{"formula": "Co3Al2Ge2", "sg": "Immm", "xc": "HSE06", "calculated E_gap [eV]": 0.0}
{"formula": "MgAs2", "sg": "I4122", "case": "at 3 GPa", "xc": "HSE06", "calculated E_gap [eV]": 1.6}
{"formula": "TiHfGaAl", "sg": "Pmmm", "xc": "HSE06", "calculated E_gap [eV]": 0.0}
{"formula": "monoclinic HfO2", "sg": "P21/c", "case": "at 4 GPa", "experimental value": "HfO2 (monoclinic, P21/c) at ambient pressure: band gap = 6.0 eV (approximate)", "xc": "EV93", "calculated E_gap [eV]": 4.5}